Computed values

We ran PBEsol on K2Ag2SeTe (P4mm) and found that its calculated smallest direct gap is 0.513 eV.
When Ge3SiO8 (C2) (-1% biaxial strain in the (001) plane) is calculated with PBEsol, the calculated smallest direct gap is 3.788 eV.